Cs2Ge3I8 (C2/m, #12) was studied in r2SCAN+rVV10, where its field gradient Vzz (Cs) equals -7.43 ×10²¹ V/m², its field gradient's asymmetry (Cs) equals 0.10, its quadrupole coupling size (Cs) equals 0.616 MHz and its highest NQR line (Cs) equals 0.132 MHz.